r2SCAN with spin–orbit coupling gives CrB-type YGe in Cmcm (r2SCAN structure, axes c < a < b) a Sharvin conductance per unit area through the (111) plane of 0.494 ×10¹⁵ S/m².
r2SCAN gives thiospinel Ir2CuS4 (r2SCAN lattice parameters and atomic positions) a Sharvin conductance per unit area through the (001) plane of 0.297 ×10¹⁵ S/m², a Sharvin conductance per unit area through the (110) plane of 0.306 ×10¹⁵ S/m² and a Sharvin conductance per unit area through the (111) plane of 0.296 ×10¹⁵ S/m².
LAK predicts that Ti2Pd3 intermetallic in Cmcm, orthorhombic (crystal structure from r²SCAN, lattice constants ordered c < b < a) has a Sharvin conductance per unit area through the (111) plane of 0.465 ×10¹⁵ S/m².
r2SCAN predicts that YNb6Sn6 intermetallic in P6/mmm, hexagonal (r2SCAN lattice parameters and atomic positions) has a Sharvin conductance per unit area through the (0001) plane of 0.127 ×10¹⁵ S/m², a Sharvin conductance per unit area through the (10-10) plane of 0.167 ×10¹⁵ S/m², a Sharvin conductance per unit area through the (11-20) plane of 0.170 ×10¹⁵ S/m² and a Sharvin conductance per unit area through the (10-11) plane of 0.161 ×10¹⁵ S/m².
PBEsol gives Pt2CdZn intermetallic in P4/mmm, tetragonal (r2SCAN lattice parameters and atomic positions) a Sharvin conductance per unit area through the (001) plane of 0.741 ×10¹⁵ S/m², a Sharvin conductance per unit area through the (100) plane of 0.637 ×10¹⁵ S/m², a Sharvin conductance per unit area through the (110) plane of 0.576 ×10¹⁵ S/m², a Sharvin conductance per unit area through the (101) plane of 0.624 ×10¹⁵ S/m² and a Sharvin conductance per unit area through the (111) plane of 0.597 ×10¹⁵ S/m².
PBEsol gives CuS2 in Pa-3 (r2SCAN structure) a Sharvin conductance per unit area through the (001) plane of 0.546 ×10¹⁵ S/m², a Sharvin conductance per unit area through the (110) plane of 0.579 ×10¹⁵ S/m² and a Sharvin conductance per unit area through the (111) plane of 0.608 ×10¹⁵ S/m².
r2SCAN gives CaPtAl intermetallic in Pnma, orthorhombic (r²SCAN meta-GGA geometry, axes labelled c, a, b from longest to shortest) a Sharvin conductance per unit area through the (111) plane of 0.545 ×10¹⁵ S/m².
PBEsol gives LiSnS2 (lithium tin sulfide) in R-3m, rhombohedral (r2SCAN lattice parameters and atomic positions) (remark: the lattice has imaginary phonons at 295 K in one or more functionals) a Sharvin conductance per unit area through the (0001) plane of 0.356 ×10¹⁵ S/m², a Sharvin conductance per unit area through the (10-10) plane of 0.397 ×10¹⁵ S/m², a Sharvin conductance per unit area through the (11-20) plane of 0.395 ×10¹⁵ S/m² and a Sharvin conductance per unit area through the (10-11) plane of 0.390 ×10¹⁵ S/m².
LAK gives Mg2Cu intermetallic in Fddd, orthorhombic (structure optimized with r2SCAN, axes chosen so that c > b > a) a Sharvin conductance per unit area through the (001) plane of 0.468 ×10¹⁵ S/m², a Sharvin conductance per unit area through the (100) plane of 0.580 ×10¹⁵ S/m², a Sharvin conductance per unit area through the (010) plane of 0.518 ×10¹⁵ S/m², a Sharvin conductance per unit area through the (110) plane of 0.558 ×10¹⁵ S/m², a Sharvin conductance per unit area through the (101) plane of 0.575 ×10¹⁵ S/m² and a Sharvin conductance per unit area through the (011) plane of 0.503 ×10¹⁵ S/m².
PBEsol predicts that Y3Ni7B2 in P63/mmc (r2SCAN structure) has a Sharvin conductance per unit area through the (0001) plane of 0.381 ×10¹⁵ S/m², a Sharvin conductance per unit area through the (10-10) plane of 0.358 ×10¹⁵ S/m², a Sharvin conductance per unit area through the (11-20) plane of 0.359 ×10¹⁵ S/m² and a Sharvin conductance per unit area through the (10-11) plane of 0.369 ×10¹⁵ S/m².
PBEsol gives CaRu2Ge2 (calcium ruthenium germanide) in I4/mmm, tetragonal (r2SCAN lattice parameters and atomic positions) a Sharvin conductance per unit area through the (001) plane of 0.195 ×10¹⁵ S/m², a Sharvin conductance per unit area through the (100) plane of 0.380 ×10¹⁵ S/m², a Sharvin conductance per unit area through the (110) plane of 0.372 ×10¹⁵ S/m², a Sharvin conductance per unit area through the (101) plane of 0.371 ×10¹⁵ S/m² and a Sharvin conductance per unit area through the (111) plane of 0.369 ×10¹⁵ S/m².
LAK predicts that YNi2P2 (yttrium nickel phosphide) in I4/mmm, tetragonal (r2SCAN lattice parameters and atomic positions) has a Sharvin conductance per unit area through the (001) plane of 0.511 ×10¹⁵ S/m², a Sharvin conductance per unit area through the (100) plane of 0.443 ×10¹⁵ S/m², a Sharvin conductance per unit area through the (110) plane of 0.434 ×10¹⁵ S/m², a Sharvin conductance per unit area through the (101) plane of 0.467 ×10¹⁵ S/m² and a Sharvin conductance per unit area through the (111) plane of 0.449 ×10¹⁵ S/m².
r2SCAN with spin–orbit coupling gives V3Ga2N in P4132 (r2SCAN structure) (remark: a lower, magnetic state may exist) a Sharvin conductance per unit area through the (001) plane of 0.170 ×10¹⁵ S/m², a Sharvin conductance per unit area through the (110) plane of 0.174 ×10¹⁵ S/m² and a Sharvin conductance per unit area through the (111) plane of 0.175 ×10¹⁵ S/m².
HSE06 gives rocksalt ScSb in Fm-3m, cubic (r2SCAN lattice parameters and atomic positions) (remark: without dispersion, so weakly bound layers or chains may lie too far apart) a Sharvin conductance per unit area through the (001) plane of 0.129 ×10¹⁵ S/m², a Sharvin conductance per unit area through the (110) plane of 0.132 ×10¹⁵ S/m² and a Sharvin conductance per unit area through the (111) plane of 0.135 ×10¹⁵ S/m².
HSE06 gives LuAuAl intermetallic in P-62m, hexagonal (r2SCAN lattice parameters and atomic positions) a Sharvin conductance per unit area through the (0001) plane of 0.542 ×10¹⁵ S/m², a Sharvin conductance per unit area through the (10-10) plane of 0.354 ×10¹⁵ S/m², a Sharvin conductance per unit area through the (11-20) plane of 0.360 ×10¹⁵ S/m² and a Sharvin conductance per unit area through the (10-11) plane of 0.543 ×10¹⁵ S/m².
r2SCAN gives Pd3Be in Cmcm (r2SCAN structure, axes a < c < b) a Sharvin conductance per unit area through the (001) plane of 0.540 ×10¹⁵ S/m², a Sharvin conductance per unit area through the (100) plane of 0.737 ×10¹⁵ S/m², a Sharvin conductance per unit area through the (010) plane of 0.575 ×10¹⁵ S/m², a Sharvin conductance per unit area through the (110) plane of 0.714 ×10¹⁵ S/m², a Sharvin conductance per unit area through the (101) plane of 0.701 ×10¹⁵ S/m² and a Sharvin conductance per unit area through the (011) plane of 0.532 ×10¹⁵ S/m².
HSE06 gives Ba in Cmcm, orthorhombic (r2SCAN-relaxed structure, a < c < b) (remark: the structure isn't fully relaxed; the lattice has imaginary phonons at 295 K in one or more functionals) a Sharvin conductance per unit area through the (111) plane of 0.206 ×10¹⁵ S/m².
r2SCAN with spin–orbit coupling gives Ta6Zn7 in R-3m (r2SCAN structure) a Sharvin conductance per unit area through the (0001) plane of 0.273 ×10¹⁵ S/m², a Sharvin conductance per unit area through the (10-10) plane of 0.195 ×10¹⁵ S/m², a Sharvin conductance per unit area through the (11-20) plane of 0.194 ×10¹⁵ S/m² and a Sharvin conductance per unit area through the (10-11) plane of 0.199 ×10¹⁵ S/m².
HSE06 predicts that TaOsTe4 (tantalum osmium telluride) in Pmn2_1, orthorhombic (structure optimized with r2SCAN, axes chosen so that c > b > a) (remark: without dispersion, so weakly bound layers or chains may lie too far apart) has a Sharvin conductance per unit area through the (001) plane of 0.0362 ×10¹⁵ S/m², a Sharvin conductance per unit area through the (100) plane of 0.205 ×10¹⁵ S/m², a Sharvin conductance per unit area through the (010) plane of 0.0691 ×10¹⁵ S/m², a Sharvin conductance per unit area through the (110) plane of 0.197 ×10¹⁵ S/m², a Sharvin conductance per unit area through the (101) plane of 0.198 ×10¹⁵ S/m² and a Sharvin conductance per unit area through the (011) plane of 0.0601 ×10¹⁵ S/m².
PBEsol gives Li2PdAl intermetallic in F-43m, cubic (remark: not checked against measurements) a Sharvin conductance per unit area through the (001) plane of 0.947 ×10¹⁵ S/m², a Sharvin conductance per unit area through the (110) plane of 0.897 ×10¹⁵ S/m², a Sharvin conductance per unit area through the (111) plane of 0.914 ×10¹⁵ S/m² and an average Sharvin conductance per unit area over all plane orientations of 0.918 ×10¹⁵ S/m².
LAK gives Hf3Nb2Ga3 intermetallic in P6_3/mcm, hexagonal (r2SCAN lattice parameters and atomic positions) a Sharvin conductance per unit area through the (0001) plane of 0.253 ×10¹⁵ S/m², a Sharvin conductance per unit area through the (10-10) plane of 0.206 ×10¹⁵ S/m², a Sharvin conductance per unit area through the (11-20) plane of 0.208 ×10¹⁵ S/m² and a Sharvin conductance per unit area through the (10-11) plane of 0.256 ×10¹⁵ S/m².
HSE06 predicts that orthorhombic RhSi (r²SCAN meta-GGA geometry, axes labelled c, a, b from longest to shortest) has a Sharvin conductance per unit area through the (111) plane of 0.271 ×10¹⁵ S/m².
r2SCAN gives NaHg in Cmcm (r2SCAN structure, axes c < a < b) a Sharvin conductance per unit area through the (111) plane of 0.467 ×10¹⁵ S/m².
HSE06 gives Nb4B3C2 in Cmcm (r2SCAN structure, axes c < a < b) a Sharvin conductance per unit area through the (001) plane of 0.424 ×10¹⁵ S/m², a Sharvin conductance per unit area through the (100) plane of 0.420 ×10¹⁵ S/m², a Sharvin conductance per unit area through the (010) plane of 0.161 ×10¹⁵ S/m², a Sharvin conductance per unit area through the (110) plane of 0.418 ×10¹⁵ S/m², a Sharvin conductance per unit area through the (101) plane of 0.408 ×10¹⁵ S/m² and a Sharvin conductance per unit area through the (011) plane of 0.423 ×10¹⁵ S/m².
r2SCAN with spin–orbit coupling gives HfP2 (hafnium phosphide) in Pnma, orthorhombic (r²SCAN meta-GGA geometry, axes labelled c, a, b from longest to shortest) a Sharvin conductance per unit area through the (111) plane of 0.128 ×10¹⁵ S/m².
r2SCAN with spin–orbit coupling predicts that body-centered cubic Mo (r2SCAN lattice parameters and atomic positions) has a Sharvin conductance per unit area through the (001) plane of 1.21 ×10¹⁵ S/m², a Sharvin conductance per unit area through the (110) plane of 1.14 ×10¹⁵ S/m² and a Sharvin conductance per unit area through the (111) plane of 1.19 ×10¹⁵ S/m².
r2SCAN with spin–orbit coupling gives LaPdAs (lanthanum palladium arsenide) in P6_3/mmc, hexagonal (r2SCAN lattice parameters and atomic positions) a Sharvin conductance per unit area through the (0001) plane of 0.0249 ×10¹⁵ S/m², a Sharvin conductance per unit area through the (10-10) plane of 0.0634 ×10¹⁵ S/m², a Sharvin conductance per unit area through the (11-20) plane of 0.0630 ×10¹⁵ S/m² and a Sharvin conductance per unit area through the (10-11) plane of 0.0588 ×10¹⁵ S/m².
RPBE gives AuAl intermetallic in P2_1/m, monoclinic (remark: not checked against measurements) a Sharvin conductance per unit area through the (111) plane of 0.543 ×10¹⁵ S/m² and an average Sharvin conductance per unit area over all plane orientations of 0.556 ×10¹⁵ S/m².
r2SCAN with spin–orbit coupling predicts that PdSe (palladium selenide) in P4_2/m, tetragonal (r2SCAN lattice parameters and atomic positions) (remark: its Fermi surface is small, so slight doping could change this greatly; it has a gap, or nearly one, in some functional, so may be no metal) has a Sharvin conductance per unit area through the (001) plane of 0.0177 ×10¹⁵ S/m², a Sharvin conductance per unit area through the (100) plane of 0.0162 ×10¹⁵ S/m², a Sharvin conductance per unit area through the (110) plane of 0.0162 ×10¹⁵ S/m², a Sharvin conductance per unit area through the (101) plane of 0.0165 ×10¹⁵ S/m² and a Sharvin conductance per unit area through the (111) plane of 0.0163 ×10¹⁵ S/m².
HSE06 predicts that Nb4KO5F in P4/mmm, tetragonal (r2SCAN lattice parameters and atomic positions) has a Sharvin conductance per unit area through the (001) plane of 0.0538 ×10¹⁵ S/m², a Sharvin conductance per unit area through the (100) plane of 0.249 ×10¹⁵ S/m², a Sharvin conductance per unit area through the (110) plane of 0.215 ×10¹⁵ S/m², a Sharvin conductance per unit area through the (101) plane of 0.223 ×10¹⁵ S/m² and a Sharvin conductance per unit area through the (111) plane of 0.205 ×10¹⁵ S/m².
r2SCAN predicts that WBe12 in I4/mmm (r2SCAN structure) has a Sharvin conductance per unit area through the (001) plane of 0.397 ×10¹⁵ S/m², a Sharvin conductance per unit area through the (100) plane of 0.275 ×10¹⁵ S/m², a Sharvin conductance per unit area through the (110) plane of 0.289 ×10¹⁵ S/m², a Sharvin conductance per unit area through the (101) plane of 0.370 ×10¹⁵ S/m² and a Sharvin conductance per unit area through the (111) plane of 0.354 ×10¹⁵ S/m².
RPBE predicts that NaTl-type ZnLi in Fd-3m, cubic (remark: not checked against measurements) has a Sharvin conductance per unit area through the (001) plane of 0.840 ×10¹⁵ S/m², a Sharvin conductance per unit area through the (110) plane of 0.817 ×10¹⁵ S/m², a Sharvin conductance per unit area through the (111) plane of 0.844 ×10¹⁵ S/m² and an average Sharvin conductance per unit area over all plane orientations of 0.833 ×10¹⁵ S/m².